[PET-MAD-S 1.6 (machine-learned potential)] hexagonal Hf2N4NbV [P-6m2]: mean atomic volume = 10.5 A^3/atom